Simulation summary

formula  symmetry  system  method  result
intermetallic CaLaCu4  Imm2, no. 44  on the lattice of CaLaAu4  HISS  density of states within about 0.2 eV of the Fermi level 0.507 states/eV per atom
intermetallic CaPdAg4  F-43m, no. 216  +1% biaxial strain in the (111) plane  SCAN  density of states within about 0.2 eV of the Fermi level 0.266 states/eV per atom
titanium tungsten silicide (TiWSi)  P4/nmm, no. 129  -  HISS  density of states within about 0.2 eV of the Fermi level 0.516 states/eV per atom
SiSe2F5  C2/m, no. 12  +1.5% shear strain between [100] and [010]  r²SCAN+D3(BJ)  density of states within about 0.2 eV of the Fermi level 0.111 states/eV per atom; energy relative to the unstrained cell 0.360 meV/atom; shear stress 0.489 GPa
intermetallic SrCa2Zn3  P4/mmm, no. 123  -  r²SCAN  density of states within about 0.2 eV of the Fermi level 0.675 states/eV per atom; Drude plasma energy (mean over directions) 5.444 eV; Drude plasma energy (in the basal plane) 5.682 eV; Drude plasma energy (along c) 4.935 eV; resistivity times mean free path, ρλ (mean over directions) 12.00 10⁻¹⁶ Ω m²; resistivity times mean free path, ρλ (in the basal plane) 11.09 10⁻¹⁶ Ω m²
anti-CdI2-type dititanium monoxide  P-3m1, no. 164  +3% shear strain between [11-20] and [1-100]  GFN1-xTB (tight binding)  density of states within about 0.2 eV of the Fermi level 2.281 states/eV per atom; mean Fermi velocity 0.796 10⁵ m/s; energy relative to the unstrained cell 2.264 meV/atom; shear stress 1.979 GPa
intermetallic BaZn4La  F-43m, no. 216  -  BEEF-vdW  density of states within about 0.2 eV of the Fermi level 0.867 states/eV per atom
intermetallic LaZr2Ir2  I4/mmm, no. 139  at 1 GPa  LDA  density of states within about 0.2 eV of the Fermi level 0.749 states/eV per atom